r2SCAN gives ZrTiNi₂Pd₂ intermetallic (No. 35) (2:2 superlattice) an enthalpy of formation of -0.49 eV/atom.
SCAN predicts that Ba₂OTe (No. 129) (remark: doubtful: it includes the strain energy of another functional's geometry) has an enthalpy of formation of -2.49 eV/atom.